{"formula": "La2AuAl6Ge4", "sg": "R-3m", "xc": "r²SCAN", "states at Fermi level with spin-orbit coupling [per eV per atom]": 0.25}
{"formula": "La2PtGa8", "sg": "P4/mmm, no. 123", "xc": "r²SCAN", "states at Fermi level with spin-orbit coupling [per eV per atom]": 0.35}
{"formula": "La2PdPt4Zn3", "sg": "P-4m2, no. 115", "xc": "r²SCAN", "states at Fermi level with spin-orbit coupling [per eV per atom]": 0.40}
{"formula": "L10 CoPt", "sg": "P4/mmm, no. 123", "xc": "r²SCAN", "states at Fermi level with spin-orbit coupling [per eV per atom]": 0.72, "cohesive energy with spin-orbit coupling [eV/atom]": 5.01}
{"formula": "Ti4FeSb2", "sg": "I4/mcm, no. 140", "xc": "r²SCAN", "states at Fermi level with spin-orbit coupling [per eV per atom]": 0.56}
{"formula": "LaPt2Au4", "sg": "I4/mmm, no. 139", "xc": "r²SCAN", "states at Fermi level with spin-orbit coupling [per eV per atom]": 0.43}
{"formula": "Y2IrSn4", "sg": "Amm2, no. 38", "xc": "r²SCAN", "states at Fermi level with spin-orbit coupling [per eV per atom]": 0.45}
{"formula": "V2NiPt3", "sg": "Pmm2, no. 25", "xc": "r²SCAN", "states at Fermi level with spin-orbit coupling [per eV per atom]": 0.64, "cohesive energy with spin-orbit coupling [eV/atom]": 5.40}
{"formula": "Sc4MgIr2Zn", "sg": "R-3m, no. 166", "xc": "r²SCAN", "states at Fermi level with spin-orbit coupling [per eV per atom]": 0.61, "cohesive energy with spin-orbit coupling [eV/atom]": 4.70}
{"formula": "SrLa4Te5", "sg": "I4/mmm, no. 139", "xc": "r²SCAN+rVV10", "states at Fermi level with spin-orbit coupling [per eV per atom]": 0.61}
{"formula": "In3GaSn", "sg": "P21/m, no. 11", "xc": "r²SCAN", "states at Fermi level with spin-orbit coupling [per eV per atom]": 0.38}
{"formula": "Ti6Pd5Pt", "sg": "Immm, no. 71", "xc": "r²SCAN", "states at Fermi level with spin-orbit coupling [per eV per atom]": 0.79}